Relaxed structures from a DFT study of these cases:
- the reaction Al(acnac)2* + F* + Hacnac(g) → Al(acnac)3* + HF(g) (acnac = 4-iminopent-2-en-2-olate) at a top Al atom (originally bonded to 3 F and 3 O) on fluorinated α-Al2O3(0001), with 10.2 F per nm²
- the reaction Al(acnac)3* → Al vacancy + Al(acnac)3(g) (acnac = 4-iminopent-2-en-2-olate) at a top Al atom (originally bonded to 3 F and 3 O) on fluorinated α-Al2O3(0001), with 10.2 F per nm²
- the reaction Al* + 3 F* → Al vacancy + AlF3(g) at a top Al atom (originally bonded to 3 F and 3 O) on fluorinated α-Al2O3(0001), with 10.2 F per nm²
- the reaction Al* + 3 F* + 3 Hacnac(g) → Al vacancy + Al(acnac)3(g) + 3 HF(g) (acnac = 4-iminopent-2-en-2-olate) at a top Al atom (originally bonded to 3 F and 3 O) on fluorinated α-Al2O3(0001), with 10.2 F per nm²
- a top Al atom (originally bonded to 3 F and 3 O) carrying 2 acnac (the surface has 2 F fewer; acnac = 4-iminopent-2-en-2-olate) on fluorinated α-Al2O3(0001), with 10.2 F per nm²
- a top Al atom (originally bonded to 3 F and 3 O) carrying 3 acnac (the surface has 3 F fewer; acnac = 4-iminopent-2-en-2-olate) on fluorinated α-Al2O3(0001), with 10.2 F per nm²

They can include metastable forms and reference structures, such as a clean host or a free molecule. Learned potentials proposed many of the starting structures, and made any amorphous part.

A slab (Al56C15F25H24N3O73), relaxed in r2SCAN+rVV10 with the first 42 atoms held:
196
Lattice="12.5758 0 0 -6.2879 10.891 0 0 0 30" pbc="T T F"
F 8.126 1.446 6.001
F 3.639 3.002 6.001
F -0.848 4.56 6
F 7.23 6.113 6.001
F 2.74 7.672 6
F -1.755 9.225 6
F 6.331 10.783 6
Al 0.031 0.167 7.603
Al 8.114 1.724 7.604
Al 3.624 3.28 7.603
Al -0.867 4.836 7.604
Al 7.217 6.391 7.604
Al 2.726 7.947 7.604
Al -1.766 9.503 7.603
F 8.436 0.029 8.319
F 3.944 1.584 8.319
F -0.547 3.14 8.318
F 7.538 4.697 8.318
F 3.046 6.253 8.318
F -1.445 7.808 8.318
F 6.639 9.364 8.318
O 11.106 0.622 8.385
O 1.325 1.072 8.357
O 6.614 2.178 8.385
O 9.409 2.628 8.357
O 2.123 3.734 8.385
O 4.918 4.184 8.357
O -2.368 5.29 8.385
O 0.427 5.74 8.357
O 5.716 6.846 8.385
O -4.065 7.295 8.357
O 1.225 8.402 8.385
O 4.02 8.852 8.357
O -3.267 9.957 8.384
O -0.472 10.407 8.357
Al 5.508 1.033 9.221
Al 1.017 2.589 9.221
Al 9.102 4.145 9.221
Al 4.61 5.701 9.221
Al 0.118 7.257 9.221
Al -4.372 8.813 9.221
Al 3.712 10.369 9.221
Al 2.67 0.475 9.542
Al 10.742 2.024 9.544
Al 1.763 5.135 9.544
Al -2.73 6.691 9.541
Al 5.359 8.25 9.537
Al 0.867 9.81 9.541
Al 6.255 3.579 9.55
O 4.291 0.111 10.469
O 6.815 0.526 10.496
O 9.607 0.896 10.474
O -0.198 1.663 10.469
O 2.326 2.086 10.496
O 5.12 2.455 10.478
O 7.878 3.215 10.475
O 10.408 3.624 10.477
O 0.628 4.008 10.473
O 3.383 4.781 10.468
O 5.911 5.201 10.479
O 8.708 5.564 10.461
O -1.1 6.328 10.462
O 1.423 6.747 10.49
O 4.217 7.127 10.468
O 6.98 7.899 10.452
O -3.065 8.316 10.482
O -0.263 8.676 10.461
O 2.491 9.445 10.468
O 5.018 9.863 10.486
O -4.754 10.242 10.467
Al 0.022 0.013 11.281
Al 8.096 1.565 11.332
Al 3.614 3.128 11.313
Al -0.897 4.666 11.285
Al 7.199 6.238 11.284
Al 2.706 7.791 11.286
Al -1.766 9.343 11.283
Al 5.379 1.032 11.843
Al 0.898 2.58 11.827
Al 8.935 4.126 11.836
Al 4.479 5.7 11.814
Al -0.021 7.24 11.815
Al -4.488 8.826 11.803
Al 3.575 10.372 11.812
O 11.156 0.512 12.627
O 4.683 4.07 12.637
O 7.42 4.8 12.639
O -2.32 5.149 12.592
O 5.758 6.748 12.626
O 8.274 7.177 12.601
O -1.538 7.904 12.621
O 1.273 8.283 12.632
O 3.795 8.714 12.644
O 6.574 9.479 12.634
O -0.691 10.251 12.64
O 8.359 0.131 12.671
O 1.12 0.936 12.671
O 3.875 1.691 12.676
O 6.663 2.058 12.66
O 9.18 2.478 12.661
O -0.625 3.232 12.662
O 2.172 3.616 12.662
O 0.209 5.586 12.651
O 2.961 6.362 12.663
O -3.209 9.87 12.653
Al 5.433 8.351 13.536
Al 2.803 0.573 13.65
Al 10.788 2.113 13.568
Al 1.823 5.228 13.577
Al -2.701 6.753 13.551
Al 0.937 9.898 13.568
Al 6.296 3.673 13.657
Al 12.487 0.018 13.852
Al 3.527 3.126 13.919
Al -1.053 4.638 13.87
Al 7.094 6.219 13.872
Al 2.576 7.774 13.877
Al -1.894 9.336 13.862
Al 7.878 1.542 13.969
F 8.655 5.774 14.634
F 5.065 2.744 14.734
O -1.339 6.162 14.693
O -2.99 8.182 14.695
F -0.33 8.71 14.727
O 5.108 9.75 14.705
O 6.853 0.315 14.782
F 9.536 0.984 14.808
O -0.422 1.496 14.781
O 2.403 1.975 14.789
O 7.693 3.106 14.797
O 10.475 3.488 14.774
F 0.546 4.12 14.825
O 3.155 4.655 14.791
O 5.974 5.14 14.767
O 1.466 6.649 14.775
F 4.145 7.263 14.789
O 6.759 7.747 14.761
O 2.296 9.268 14.785
F -4.809 10.353 14.779
O -2.121 10.783 14.884
Al -0.087 7.078 15.445
Al -4.494 8.642 15.405
Al 3.604 10.202 15.438
Al 0.867 2.436 15.477
Al 4.459 5.592 15.476
Al 9.03 3.728 15.775
Al 5.532 0.259 16.077
O 6.258 1.67 16.894
F 9.239 5.03 16.857
H -3.569 10.092 16.938
H 4.258 3.344 16.993
O 0.015 9.666 16.995
F 0.785 2.682 17.112
F 4.417 5.994 17.081
N -4.149 9.251 17.078
F 3.761 10.445 17.067
N 9.169 2.461 17.236
H -1.311 6.057 17.172
N -0.615 6.804 17.183
H 10.077 2.021 17.369
O 4.133 0.08 17.581
C 6.129 2.652 17.715
C 4.749 3.178 17.954
C 0.66 9.402 18.068
H 7.713 0.499 18.192
H 8.404 6.678 18.16
C -3.928 8.785 18.293
H 4.138 2.422 18.446
C 8.554 2.697 18.369
C 7.202 3.154 18.436
C -0.129 7.043 18.394
H 6.902 7.555 18.416
H 4.743 4.102 18.523
C 7.957 7.524 18.697
C 0.64 8.158 18.714
H 2.498 10.135 18.823
C -2.253 10.541 18.786
C 1.462 10.466 18.754
H -0.093 5.058 19.181
C -3.062 9.462 19.164
H 6.953 3.81 19.262
H 5.615 0.935 19.509
H 10.245 2.028 19.522
H -1.555 5.971 19.538
C -0.466 6.046 19.461
C 9.302 2.557 19.662
H 1.156 8.131 19.665
H 8.042 7.342 19.767
H 1.096 10.622 19.768
C 4.766 0.374 19.887
H 9.529 3.562 20.033
H -3.015 9.137 20.195
H 4.073 1.087 20.344
H 8.704 2.057 20.423
H -0.063 6.329 20.431
H -1.201 10.577 20.67

A slab (Al56C15F25H24N3O73), relaxed in r2SCAN+rVV10 with the first 42 atoms held:
196
Lattice="12.5758 0 0 -6.2879 10.891 0 0 0 30" pbc="T T F"
F 8.126 1.446 6.001
F 3.639 3.002 6.001
F -0.848 4.56 6
F 7.23 6.113 6.001
F 2.74 7.672 6
F -1.755 9.225 6
F 6.331 10.783 6
Al 0.031 0.167 7.603
Al 8.114 1.724 7.604
Al 3.624 3.28 7.603
Al -0.867 4.836 7.604
Al 7.217 6.391 7.604
Al 2.726 7.947 7.604
Al -1.766 9.503 7.603
F 8.436 0.029 8.319
F 3.944 1.584 8.319
F -0.547 3.14 8.318
F 7.538 4.697 8.318
F 3.046 6.253 8.318
F -1.445 7.808 8.318
F 6.639 9.364 8.318
O 11.106 0.622 8.385
O 1.325 1.072 8.357
O 6.614 2.178 8.385
O 9.409 2.628 8.357
O 2.123 3.734 8.385
O 4.918 4.184 8.357
O -2.368 5.29 8.385
O 0.427 5.74 8.357
O 5.716 6.846 8.385
O -4.065 7.295 8.357
O 1.225 8.402 8.385
O 4.02 8.852 8.357
O -3.267 9.957 8.384
O -0.472 10.407 8.357
Al 5.508 1.033 9.221
Al 1.017 2.589 9.221
Al 9.102 4.145 9.221
Al 4.61 5.701 9.221
Al 0.118 7.257 9.221
Al -4.372 8.813 9.221
Al 3.712 10.369 9.221
Al 2.668 0.473 9.542
Al 10.743 2.024 9.543
Al 6.256 3.581 9.549
Al 1.764 5.136 9.542
Al -2.731 6.691 9.541
Al 5.359 8.25 9.538
Al 0.866 9.809 9.542
O 4.29 0.113 10.468
O 6.816 0.527 10.494
O 9.609 0.895 10.475
O -0.196 1.66 10.472
O 2.325 2.085 10.495
O 5.122 2.457 10.476
O 7.879 3.216 10.474
O 10.409 3.624 10.475
O 0.629 4.008 10.469
O 3.386 4.781 10.468
O 5.912 5.202 10.482
O 8.707 5.565 10.462
O -1.101 6.331 10.46
O 1.423 6.746 10.487
O 4.218 7.127 10.469
O 6.98 7.899 10.457
O -3.065 8.315 10.48
O -0.266 8.675 10.462
O 2.491 9.444 10.469
O 5.017 9.861 10.489
O -4.757 10.242 10.47
Al 0.018 0.01 11.29
Al 8.097 1.565 11.325
Al 3.617 3.129 11.307
Al -0.895 4.668 11.277
Al 7.201 6.239 11.293
Al 2.705 7.789 11.285
Al -1.772 9.345 11.283
Al 5.381 1.033 11.841
Al 0.902 2.577 11.821
Al 8.936 4.13 11.836
Al 4.485 5.702 11.815
Al -0.027 7.244 11.814
Al -4.493 8.824 11.808
Al 3.575 10.367 11.815
O 11.163 0.506 12.628
O 4.689 4.07 12.643
O 7.425 4.803 12.646
O -2.322 5.155 12.59
O 0.207 5.588 12.643
O 5.759 6.749 12.634
O 8.278 7.18 12.607
O -1.543 7.905 12.634
O 1.27 8.284 12.628
O 6.573 9.483 12.646
O -3.215 9.864 12.645
O -0.687 10.249 12.629
O 8.356 0.13 12.67
O 1.125 0.935 12.685
O 3.874 1.701 12.665
O 6.663 2.063 12.66
O 9.182 2.475 12.654
O -0.619 3.231 12.65
O 2.172 3.617 12.655
O 2.965 6.363 12.66
O 3.796 8.713 12.652
Al 10.798 2.108 13.547
Al 2.806 0.573 13.636
Al 1.823 5.23 13.565
Al -2.71 6.763 13.574
Al 5.439 8.352 13.554
Al 0.927 9.901 13.572
Al 6.307 3.676 13.661
Al 12.491 0.004 13.873
Al 3.53 3.129 13.907
Al -1.055 4.647 13.852
Al 7.097 6.231 13.887
Al 2.575 7.777 13.872
Al -1.903 9.338 13.862
Al 7.892 1.541 13.955
F 8.658 5.792 14.647
O 10.493 3.481 14.745
O -1.339 6.162 14.694
O -2.988 8.205 14.738
F -0.325 8.725 14.735
O 5.089 9.753 14.726
O 6.85 0.339 14.783
F 9.54 0.967 14.796
O -0.427 1.493 14.782
O 2.406 1.983 14.791
F 5.057 2.734 14.757
O 7.706 3.099 14.795
F 0.546 4.134 14.801
O 3.15 4.65 14.781
O 5.975 5.138 14.772
O 1.466 6.647 14.76
F 4.139 7.258 14.808
O 6.769 7.766 14.758
O 2.274 9.264 14.784
F -4.823 10.344 14.848
O -2.119 10.822 14.802
Al 0.858 2.457 15.433
Al -0.083 7.087 15.425
Al 4.453 5.581 15.471
Al -4.491 8.639 15.488
Al 3.577 10.187 15.458
Al 9.065 3.67 15.767
Al 5.492 0.391 16.027
F 9.269 4.953 16.847
O 6.337 1.755 16.923
O -0.251 9.773 17.024
H 3.534 1.647 17.08
N 9.348 2.357 17.149
F 0.783 2.738 17.068
F 4.369 5.886 17.092
F 3.632 10.392 17.101
H 10.248 1.887 17.173
H -1.143 5.951 17.165
N -0.543 6.777 17.172
O -4.474 8.892 17.179
N 3.893 0.712 17.276
H 4.397 3.445 17.478
C 6.369 2.662 17.836
H 7.908 0.355 18.145
H -3.465 6.558 18.074
C 0.385 9.54 18.112
C 3.236 0.173 18.235
C -3.633 8.686 18.203
C 8.831 2.525 18.337
C 5.079 3.275 18.312
C -0.109 7.078 18.385
C 7.515 3.035 18.519
H 2.113 1.969 18.713
C 0.489 8.288 18.733
C -2.867 9.677 18.689
H 1.212 0.442 18.786
H 5.248 4.232 18.798
C -3.698 7.328 18.811
C 1.01 10.681 18.843
C 2.177 0.918 18.986
H 4.582 2.602 19.016
H 7.852 7.14 19.145
H 6.525 0.463 19.221
H 10.499 1.589 19.313
H 0.512 5.26 19.287
H -1.226 5.519 19.318
H 7.357 3.644 19.402
C -0.262 6.018 19.436
C 9.664 2.248 19.553
H -2.272 9.502 19.578
H -3.026 7.246 19.665
H 0.974 8.304 19.699
H 1.626 10.336 19.67
H 10.076 3.197 19.911
H 2.36 0.807 20.058
H 9.073 1.818 20.361
H -0.178 6.418 20.444

A slab (Al56C15F25H24N3O73), relaxed in r2SCAN+rVV10 with the first 42 atoms held:
196
Lattice="12.5758 0 0 -6.2879 10.891 0 0 0 30" pbc="T T F"
F 8.126 1.446 6.001
F 3.639 3.002 6.001
F -0.848 4.56 6
F 7.23 6.113 6.001
F 2.74 7.672 6
F -1.755 9.225 6
F 6.331 10.783 6
Al 0.031 0.167 7.603
Al 8.114 1.724 7.604
Al 3.624 3.28 7.603
Al -0.867 4.836 7.604
Al 7.217 6.391 7.604
Al 2.726 7.947 7.604
Al -1.766 9.503 7.603
F 8.436 0.029 8.319
F 3.944 1.584 8.319
F -0.547 3.14 8.318
F 7.538 4.697 8.318
F 3.046 6.253 8.318
F -1.445 7.808 8.318
F 6.639 9.364 8.318
O 11.106 0.622 8.385
O 1.325 1.072 8.357
O 6.614 2.178 8.385
O 9.409 2.628 8.357
O 2.123 3.734 8.385
O 4.918 4.184 8.357
O -2.368 5.29 8.385
O 0.427 5.74 8.357
O 5.716 6.846 8.385
O -4.065 7.295 8.357
O 1.225 8.402 8.385
O 4.02 8.852 8.357
O -3.267 9.957 8.384
O -0.472 10.407 8.357
Al 5.508 1.033 9.221
Al 1.017 2.589 9.221
Al 9.102 4.145 9.221
Al 4.61 5.701 9.221
Al 0.118 7.257 9.221
Al -4.372 8.813 9.221
Al 3.712 10.369 9.221
Al 2.67 0.474 9.542
Al 10.742 2.026 9.544
Al 6.255 3.58 9.549
Al 1.762 5.134 9.543
Al -2.729 6.691 9.544
Al 5.362 8.25 9.534
Al 0.865 9.808 9.54
O 4.292 0.107 10.473
O 6.814 0.523 10.491
O 9.606 0.896 10.472
O -0.201 1.664 10.47
O 2.324 2.085 10.492
O 5.117 2.454 10.472
O 7.879 3.218 10.471
O 10.407 3.627 10.483
O 0.625 4.008 10.476
O 3.384 4.78 10.463
O 5.914 5.202 10.48
O 8.711 5.566 10.466
O -1.101 6.33 10.468
O 1.422 6.746 10.488
O 4.222 7.128 10.463
O 6.983 7.9 10.453
O -3.062 8.316 10.487
O -0.265 8.675 10.465
O 2.492 9.444 10.466
O 5.018 9.863 10.485
O -4.752 10.242 10.47
Al 0.021 0.012 11.28
Al 8.092 1.568 11.315
Al 3.612 3.127 11.306
Al -0.898 4.67 11.301
Al 7.203 6.241 11.292
Al 2.71 7.788 11.276
Al -1.768 9.342 11.295
Al 5.374 1.03 11.838
Al 0.889 2.58 11.827
Al 8.94 4.131 11.841
Al 4.489 5.698 11.807
Al -0.021 7.24 11.817
Al -4.486 8.827 11.806
Al 3.573 10.372 11.81
O 11.152 0.51 12.628
O 6.659 2.056 12.637
O 4.683 4.066 12.629
O 7.426 4.801 12.643
O -2.316 5.156 12.611
O 2.97 6.362 12.64
O 5.765 6.746 12.627
O 8.28 7.185 12.608
O 1.269 8.285 12.629
O 3.798 8.716 12.643
O 6.57 9.478 12.634
O 8.353 0.127 12.664
O 1.113 0.937 12.666
O 3.869 1.688 12.669
O 9.179 2.474 12.655
O -0.631 3.233 12.676
O 2.169 3.613 12.651
O 0.204 5.584 12.656
O -1.523 7.905 12.65
O -3.201 9.868 12.66
O -0.688 10.251 12.65
Al 1.831 5.224 13.549
Al 5.437 8.346 13.536
Al 2.796 0.571 13.646
Al 10.781 2.114 13.576
Al 6.292 3.667 13.648
Al -2.695 6.763 13.577
Al 0.934 9.898 13.575
Al 12.482 0.019 13.849
Al 7.882 1.534 13.929
Al 3.521 3.118 13.913
Al -1.065 4.636 13.902
Al 7.105 6.214 13.884
Al 2.581 7.772 13.856
Al -1.879 9.348 13.886
F 8.676 5.807 14.636
F 5.054 2.734 14.725
O -1.33 6.161 14.748
O 1.493 6.627 14.728
O -2.982 8.202 14.718
O 5.112 9.747 14.721
O 6.855 0.338 14.781
F 9.544 0.958 14.786
O -0.434 1.493 14.784
O 2.393 1.973 14.779
O 7.674 3.074 14.766
O 10.443 3.493 14.791
F 0.532 4.107 14.849
O 3.151 4.647 14.771
O 5.971 5.133 14.76
F 4.149 7.263 14.773
O 6.757 7.746 14.769
F -0.327 8.735 14.811
O 2.285 9.261 14.771
F -4.81 10.355 14.752
O -2.11 10.81 14.889
Al 4.449 5.585 15.45
Al -0.028 7.05 15.434
Al -4.499 8.644 15.411
Al 3.595 10.181 15.428
Al 0.864 2.424 15.482
Al 8.972 3.642 15.8
Al 5.532 0.38 16.079
H -3.296 9.924 16.848
O 6.261 1.85 16.856
F 8.68 4.892 16.885
N -4.1 9.307 17.045
H 10.274 1.95 17.125
N 9.327 2.319 17.146
F 0.777 2.586 17.125
F 4.39 5.995 17.054
O -0.048 7.172 17.12
F 3.624 10.351 17.081
H 1.349 10.697 17.162
N 0.472 10.193 17.299
O 4.16 0.15 17.527
H 5.158 4.293 17.84
C 6.347 2.567 17.915
H -2.453 6.235 17.862
H 4.214 2.813 18.031
C -0.766 7.49 18.182
C 5.13 3.32 18.337
C -4.386 9.391 18.328
C 8.834 2.319 18.369
H 6.094 9.068 18.441
C 0.496 9.569 18.431
H 7.046 7.594 18.484
C -1.721 6.447 18.646
C 7.506 2.68 18.682
C 3.829 0.002 18.76
H -1.183 5.511 18.825
C -0.54 8.645 18.85
C 7.013 8.627 18.838
H 2.315 10.528 19.091
H 10.436 1.195 19.23
C -3.587 10.17 19.174
H 5.118 3.53 19.406
H 2.213 8.783 19.394
C 1.648 9.72 19.375
H 5.665 0.842 19.526
C 9.778 2.024 19.501
H -2.243 6.75 19.553
H 10.417 2.896 19.67
H 7.362 3.095 19.674
C 4.647 0.639 19.85
H -0.949 8.745 19.846
H 6.963 8.635 19.925
H 4.19 1.587 20.138
H -3.808 10.164 20.233
H 9.256 1.787 20.426
H 1.268 9.88 20.387
H 4.66 0.004 20.735

A slab (Al56C15F25H24N3O73), relaxed in r2SCAN+rVV10 with the first 42 atoms held:
196
Lattice="12.5758 0 0 -6.2879 10.891 0 0 0 30" pbc="T T F"
F 8.126 1.446 6.001
F 3.639 3.002 6.001
F -0.848 4.56 6
F 7.23 6.113 6.001
F 2.74 7.672 6
F -1.755 9.225 6
F 6.331 10.783 6
Al 0.031 0.167 7.603
Al 8.114 1.724 7.604
Al 3.624 3.28 7.603
Al -0.867 4.836 7.604
Al 7.217 6.391 7.604
Al 2.726 7.947 7.604
Al -1.766 9.503 7.603
F 8.436 0.029 8.319
F 3.944 1.584 8.319
F -0.547 3.14 8.318
F 7.538 4.697 8.318
F 3.046 6.253 8.318
F -1.445 7.808 8.318
F 6.639 9.364 8.318
O 11.106 0.622 8.385
O 1.325 1.072 8.357
O 6.614 2.178 8.385
O 9.409 2.628 8.357
O 2.123 3.734 8.385
O 4.918 4.184 8.357
O -2.368 5.29 8.385
O 0.427 5.74 8.357
O 5.716 6.846 8.385
O -4.065 7.295 8.357
O 1.225 8.402 8.385
O 4.02 8.852 8.357
O -3.267 9.957 8.384
O -0.472 10.407 8.357
Al 5.508 1.033 9.221
Al 1.017 2.589 9.221
Al 9.102 4.145 9.221
Al 4.61 5.701 9.221
Al 0.118 7.257 9.221
Al -4.372 8.813 9.221
Al 3.712 10.369 9.221
Al 2.67 0.474 9.542
Al 10.742 2.026 9.545
Al 6.255 3.58 9.548
Al 1.761 5.133 9.544
Al -2.728 6.69 9.543
Al 5.362 8.251 9.534
Al 0.865 9.809 9.541
O 4.291 0.108 10.471
O 6.815 0.523 10.493
O 9.607 0.897 10.474
O -0.201 1.663 10.473
O 2.324 2.085 10.493
O 5.118 2.454 10.472
O 7.879 3.217 10.472
O 10.408 3.626 10.484
O 0.624 4.007 10.478
O 3.383 4.781 10.462
O 5.913 5.202 10.477
O 8.712 5.565 10.464
O -1.101 6.328 10.468
O 1.421 6.746 10.488
O 4.221 7.128 10.462
O 6.983 7.9 10.452
O -3.062 8.315 10.485
O -0.265 8.675 10.464
O 2.491 9.445 10.466
O 5.018 9.864 10.486
O -4.753 10.241 10.469
Al 0.021 0.012 11.283
Al 8.093 1.567 11.322
Al 3.613 3.128 11.305
Al -0.898 4.668 11.303
Al 7.203 6.24 11.286
Al 2.71 7.789 11.276
Al -1.768 9.342 11.291
Al 5.375 1.03 11.839
Al 0.889 2.58 11.83
Al 8.939 4.129 11.84
Al 4.487 5.7 11.806
Al -0.02 7.238 11.817
Al -4.487 8.826 11.805
Al 3.575 10.373 11.81
O 11.152 0.51 12.634
O 6.66 2.057 12.642
O 4.681 4.069 12.623
O 7.422 4.801 12.635
O -2.317 5.15 12.613
O 2.969 6.363 12.641
O 5.763 6.749 12.623
O 8.278 7.182 12.603
O -1.525 7.901 12.648
O 1.269 8.285 12.63
O 3.798 8.716 12.641
O 6.571 9.479 12.636
O -0.69 10.248 12.647
O 8.357 0.131 12.666
O 1.116 0.935 12.669
O 3.87 1.688 12.668
O 9.178 2.476 12.662
O -0.632 3.231 12.681
O 2.169 3.614 12.654
O 0.204 5.583 12.656
O -3.204 9.866 12.656
Al 5.435 8.348 13.536
Al 2.799 0.57 13.645
Al 10.78 2.111 13.584
Al 6.29 3.673 13.644
Al 1.833 5.226 13.552
Al -2.697 6.756 13.574
Al 0.938 9.899 13.567
Al 12.485 0.017 13.854
Al 7.876 1.541 13.945
Al 3.521 3.123 13.91
Al -1.065 4.63 13.907
Al 7.1 6.217 13.873
Al 2.584 7.774 13.857
Al -1.887 9.337 13.877
F 8.666 5.792 14.622
F 5.058 2.744 14.709
O -1.331 6.157 14.745
O 1.492 6.629 14.727
O -2.989 8.191 14.712
O 5.11 9.748 14.72
O 6.853 0.325 14.776
F 9.534 0.976 14.806
O -0.428 1.492 14.788
O 2.4 1.972 14.78
O 7.673 3.092 14.775
O 10.446 3.483 14.806
F 0.535 4.107 14.849
O 3.159 4.652 14.777
O 5.973 5.137 14.756
F 4.149 7.265 14.774
O 6.755 7.745 14.765
F -0.335 8.734 14.811
O 2.291 9.263 14.77
F -4.809 10.349 14.767
O -2.12 10.791 14.886
Al -0.032 7.052 15.426
Al -4.501 8.636 15.415
Al 3.596 10.192 15.429
Al 0.87 2.424 15.485
Al 4.46 5.593 15.463
Al 8.973 3.684 15.8
Al 5.528 0.298 16.074
O 6.169 1.79 16.817
F 8.915 4.99 16.87
H -3.405 9.989 16.874
H 4.233 3.495 17.029
F 0.818 2.606 17.127
F 4.429 6.009 17.064
O -0.051 7.182 17.105
N -4.128 9.276 17.067
F 3.626 10.415 17.073
H 1.361 10.756 17.126
N 9.09 2.401 17.256
N 0.543 10.168 17.287
H 10.012 1.998 17.401
O 4.199 0.001 17.543
C 6.056 2.682 17.728
C 4.681 3.214 17.983
H -2.239 6.148 18.164
C -0.57 7.453 18.274
H 4.031 2.424 18.358
C 8.482 2.653 18.4
C -4.205 9.108 18.371
C 0.657 9.591 18.444
C 7.134 3.086 18.504
H 7.667 7.109 18.522
H 6.394 8.317 18.516
H 4.665 4.07 18.65
C -2.334 10.676 18.786
C -1.422 6.378 18.856
C 7.397 8.103 18.893
C -0.253 8.591 18.944
H -0.834 5.46 18.955
H 2.301 10.848 19.066
C -3.371 9.843 19.226
H 2.53 9.117 19.33
H 6.892 3.686 19.374
C 1.799 9.929 19.357
H 5.728 0.822 19.457
H 10.149 1.935 19.556
C 9.282 2.586 19.67
C 4.769 0.484 19.843
H -1.826 6.663 19.827
H 9.654 3.593 19.883
H 7.375 8.084 19.98
H -0.509 8.63 19.995
H 4.224 1.364 20.195
H -3.489 9.716 20.293
H 1.438 10.003 20.385
H 8.683 2.262 20.521
H -1.368 10.727 20.705
